DFT results

r2SCAN gives an In atom (bonded to 5 O; 2.56 Å from the defect) at interstitial H (charge -1; as H on metal; nearest metals Zn at 1.7 Å, Zn at 1.7 Å, In at 2.6 Å, Ga at 3.3 Å and Zn at 3.3 Å) in amorphous form of InGaZnO4 (remark: not checked against measurements; a learned potential made the glass; usually not the lowest form at this charge; without the cell's charged background, about 0.2 eV higher per unit of positive charge; with the core hole its sign may differ) an initial-state In 1s core-level shift (CLS) from the mean In binding energy in the defect-free film of 0.35 eV and an initial-state indium 1s core-electron binding energy minus that of the same atom without the defect of -0.04 eV. r2SCAN+rVV10 predicts that the band of the O-H stretch of hydrogen-bonded OH bonded to Si (the 2nd highest in wavenumber of 3 such; one mode per cell) at the reacting site after the step O-H* + Hf(NEtMe)4 → O-Hf(NEtMe)3* + HNEtMe on amorphous SiO2 with 4.1 OH per nm² (1.5 nm² cell) (remark: not checked against measurements; one small patch, and a learned potential made the glass; the product may have lower forms) has an infrared intensity I⊥ (per cell, field perpendicular to the surface plane) of 0.2 km/mol. r2SCAN + Kubo-Greenwood on PBEsol geometries predicts that antisite disorder in Al3Zr (I4/mmm) (D023 structure, long-range order parameter 0.49, where 1 is ordered and 0 random, atoms at rest, averaged over directions) (remark: not checked against measurements; a cell changed shape, which a film might not allow) has a ρ0 of 133 uOhm cm. ωB97M-V/SMD//B3LYP-D4 with 12 explicit outer waters plus a DLPNO-CCSD(T) correction found without them gives the aqueous equilibrium [Ge(OH)4] + H3PO4 ⇌ [Ge(H2PO4)(OH)3(H2O)] (ligand, in any protonation state: phosphate) (remark: not checked against measurements, and ωB97M-V/SMD's mean absolute error on binding constants is 1.8 log units) a log10 equilibrium constant (25 °C) of -1.5. rev-vdW-DF2 predicts that a fully strained (unrelaxed in-plane) epitaxial Pd layer on Al(100) (remark: the same calculation in r2SCAN+rVV10 missed its lab check on wetting) has a ΔE per atom for adding monolayer 1 from unstrained bulk metal (< 0 for wetting) of -0.99 eV, an incremental formation energy per atom of layer 2 vs. unstrained bulk metal of 0.18 eV, an incremental formation energy per atom of layer 3 vs. unstrained bulk metal of 0.08 eV, a Δγ = (EML/sub − E_sub − N E_bulk)/A of -1.93 J m-2, an Eb(1 ML) = (E_slab + N E_atom − EML/slab)/N of 5.01 eV and an energy per film atom to move the first monolayer from on top of the substrate to just below its top layer of -0.40 eV. r2SCAN with spin–orbit coupling gives orthorhombic SrZn2 (Imma) (r2SCAN structure, axes a < c < b) a ballistic-limit conductance per cross-sectional area, current crossing the (111) plane of 0.373 ×10¹⁵ S/m². PBEsol on HSE06 geometries gives interstitial Mn (Mn_i) in c-Si (charge +2, spin 5/2, about Td symmetry, nucleus: Mn with 10 Si at 2.48 to 2.77 Å, part of the defect and with the most spin) (remark: not checked against measurements) a manganese-55 quadrupolar coupling constant of 0.00 MHz. RPBE ΔSCF on r2SCAN+rVV10 geometries gives an N atom (bonded to 2 Ni and 3 Al of the surface) of reacted NF3 (split into N (on Al and Ni) and 3 × F (on Al)) on bare NiAl(110) (coverage 1.08 per nm²) (remark: its lab check passed, but had no case like this; other products may be lower) a N 1s core-electron binding energy (CEBE) from EF on a scale anchored to one measured line of 396.60 eV. LAK + Boltzmann transport with a constant mean free path predicts that TiP-type HfAs (P63/mmc) (r2SCAN structure) (remark: the same calculation in r2SCAN missed its lab check) has a 295 K ordinary Hall coeff. (low field, B along a, − for electrons, + for holes) of -13.5 ×10⁻¹⁰ m³/C, a low-field ordinary Hall coefficient RH at 295 K for B ∥ c of -7.43 ×10⁻¹⁰ m³/C and a direction-averaged ordinary low-field Hall coefficient RH at 295 K (negative for electrons) of -11.5 ×10⁻¹⁰ m³/C. rev-vdW-DF2 predicts that Ni(Me-amd)2 adsorbed on Ni/Si-terminated NiSi(111) (Me-amd: N,N'-dimethylacetamidinate) has a ΔZPE of adsorption of 0.12 eV, an adsorbate net charge from Bader charge analysis of -1.37 e, a work function change upon adsorption at one adsorbate per 1.54 nm² of -1.45 eV and a highest harmonic vibrational frequency of the adsorbate of 3074 cm-1. PBEsol gives polar orthorhombic (Pca21) Hf0.5Zr0.5O2 with Ti on 12.5% of the cation sites ((001) film at 0% biaxial strain, one quasi-random Hf14Zr14Ti4O64 cell) (remark: not checked against measurements) a lattice parameter a of 5.225 angstrom, a b lattice parameter of 4.992 angstrom and a c-axis lattice parameter of 5.029 angstrom. r2SCAN predicts that the Ta-H pair (Ta_Hf–H_i) in monoclinic HfO2 (P21/c) (charge 0, C1 symmetry, local vibrational mode: the 3rd highest of 3) has a fraction of the mode's kinetic energy localized on the defect's H atom of 0.90 and a kinetic energy fraction of the mode localized on an O atom near the defect of 0.06. r2SCAN+rVV10//rev-vdW-DF2 gives the reaction Ti(N(CH3)2)2* → Ti(CH3NCH2)(N(CH3)2)* + H* on Si-terminated C54-TiSi2(111) (remark: this method puts whole depositions too far uphill) a ΔE_rxn (species adsorbed separately) of 0.31 eV. harmonic transition-state theory on optB88-vdW//rev-vdW-DF2 predicts that the reaction Rh(C2H5)(CO)2* + H* → Rh(CO)2* + C2H6* on the Al/Rh-terminated RhAl(110) surface (remark: the same calculation in rev-vdW-DF2 missed its lab check on barriers) has a 200 °C forward rate constant per site at unit coverages, log10(k/s⁻¹) of 6.8, a 300 °C forward rate constant per site at unit coverages, log10(k/s⁻¹) of 7.9, a 400 °C forward rate constant per site at unit coverages, log10(k/s⁻¹) of 8.6 and a log10 of the reverse reaction rate per site in s⁻¹ at unit coverages and 300 °C of 1.7. ωB97M-V/SMD//B3LYP-D4 with no outer waters gives aqueous [Pd(NH3)3(H2O)]²⁺ (square planar, singlet) a partial charge on Pd from IAO population analysis of 0.92 e, an average IAO charge per NH3 ligand of 0.30 e, a sum of IAO atomic charges over the coordinated water molecule of 0.18 e and a charge of the most positive hydrogen atom in the intrinsic atomic orbital basis of 0.447 e. transition-state theory on rev-vdW-DF2//r2SCAN+rVV10 predicts that the reaction O-H* + GeH4 → O-GeH3* + H2 on a-Al2O3 with a surface OH coverage of 7.2 per nm² (1.11 nm² cell, gas at 10 Pa) (remark: this method missed its lab check on sticking probabilities; a higher saddle may lie on the way; a lower path may exist; includes a surface proton's move; one patch of a glass that a learned potential made; other bonds change too; the slab has a lower form) has a log10 of the site-normalised net rate (s⁻¹) at 150 °C, parallel reactions not considered of -14.9, a log10 of the site-normalised net rate (s⁻¹) at 250 °C, parallel reactions not considered of -11.9, a log10 of the site-normalised net rate (s⁻¹) at 350 °C, parallel reactions not considered of -9.9 and a log10 of the site-normalised net rate (s⁻¹) at 450 °C, parallel reactions not considered of -8.4.